monoclinic MgVF6 in No. 12, C2/m ordering, 56% unlike pairs by PBEsol → volume 13.5 Å^3/atom
monoclinic Cr2ZrTiN4 in No. 12, FM configuration by r2SCAN → magnetic moment 0.51 μB per atom
tetragonal PdAu6Ga in No. 139 by LDA → enthalpy of formation -0.13 eV/atom
orthorhombic Al6Pd5Ni in No. 71 by r2SCAN → electronic DOS in a window of about ±0.4 eV centered on the Fermi energy 0.322 states/eV per atom
tetragonal Ni5GaSe2 in No. 139 by r2SCAN+rVV10 → computed E_g 0.00 eV
C6H8N10O10 in P-1, -1.6% biaxial strain in the (010) plane by HSE06+D3 → computed E_g 3.56 eV
tetragonal TiRhCoTl in No. 119 by HSE06 → computed E_g 0.00 eV
hexagonal molybdenum diselenide in No. 187 by HSE06+D3 → unit-cell parameter a 3.262 Å, unit-cell edge length c 20.23 Å, ρ_calc 6.781 g/cm3, average nearest-neighbor distance ⟨d_NN⟩ 2.506 Å, shortest bond length from Mo to its first coordination sphere 2.506 Å, distance from molybdenum to the furthest atom in its first coordination sphere 2.506 Å; vs experiment: MoSe2 (P63/mmc): density = 6.9 g/cm³
monoclinic Pt2NiCu3 in No. 12 by HSE06 → volume 12.9 Å^3/atom
orthorhombic GeBi2S2Te2 in No. 44, at 6 GPa by PBEsol → volume 25.8 Å^3/atom
tetragonal FePd4Ni4 in No. 139 by PET-OMat-S (machine-learned potential) (remark: without LO-TO splitting) → highest-frequency Γ mode without LO–TO splitting 240 cm^-1
cubic RhSi2 in No. 225, with the lattice vectors of RhGe2 by PBEsol → single-crystal elastic constant C44 32.70 GPa, Poisson's ratio ν_H in the Hill approximation 0.385, aggregate compressional wave velocity V_P 4.894 km/s, speed of sound (shear waves, polycrystal) 2.113 km/s, elastic Debye temperature θ_D 277.5 K
trigonal Ni2AuCuSn4 in No. 149 by PET-OMat-S (machine-learned potential) → enthalpy of formation -0.18 eV/atom
orthorhombic Ti3TaMn4 in No. 69 by vdW-DF3-opt1 (remark: doubtful: it includes the strain energy of another functional's geometry) → energy relative to the Pmmm ordering -4.600 meV per atom
Sr4Te3S in Pm-3m by PBEsol → unit-cell parameter a 6.481 Å, ρ_calc 4.668 g/cm3, average nearest-neighbor distance ⟨d_NN⟩ 3.241 Å, shortest bond length from Te to its first coordination sphere 3.241 Å, distance from tellurium to the furthest atom in its first coordination sphere 3.241 Å
TaCo2B4 in Immm by PBEsol → lowest q = 0 optical phonon frequency ν_opt (minus sign if imaginary) 172.1 cm^-1